Calculations on ZrNiGe (space group Pnma) with Boltzmann equation in r2SCAN (remark: without scattering by electrons; metallic, and in good metals electrons carry most of the heat; the lattice part leaves out scattering by electrons, so may be too high) yield a κL anisotropy (max/min) at 300 K from the r²SCAN phonon BTE of 1.23, a r2SCAN BTE phonon thermal conductivity κph in the direction of poorest heat conduction at 300 K of 7.09 W/m·K and an avg. lattice thermal conductivity (LTC) at 300 K with the r2SCAN meta-GGA of 8.1 W/m·K.

With Boltzmann equation in r2SCAN+rVV10, we obtain for ZnGaSnAs3 (space group P2221) a κL anisotropy (max/min) at 300 K from the r²SCAN phonon BTE of 1.24, a r2SCAN BTE phonon thermal conductivity κph in the direction of poorest heat conduction at 300 K of 14.50 W/m·K, an average phonon linewidth-to-frequency ratio at 300 K from the Boltzmann transport equation with r2SCAN of 0.90 % and a r²SCAN+rVV10 κl,avg at T = 300 K of 16.7 W/m·K.

Calculations on Mo₃Ga₄Mn₂BeMgO₁₆ (space group P3m1) with Boltzmann equation in r2SCAN (remark: without scattering by spins) yield a κL anisotropy (max/min) at 300 K from the r²SCAN phonon BTE of 1.60, a r2SCAN BTE phonon thermal conductivity κph in the direction of poorest heat conduction at 300 K of 6.80 W/m·K and an avg. lattice thermal conductivity (LTC) at 300 K with the r2SCAN meta-GGA of 9.5 W/m·K.

With Boltzmann equation in r2SCAN, we obtain for Pd₆Ti₃CaSr₂Sb₆ (space group P3m1) (remark: without scattering by electrons) a κL anisotropy (max/min) at 300 K from the r²SCAN phonon BTE of 2.56, a r2SCAN BTE phonon thermal conductivity κph in the direction of poorest heat conduction at 300 K of 1.56 W/m·K and an avg. lattice thermal conductivity (LTC) at 300 K with the r2SCAN meta-GGA of 3.17 W/m·K.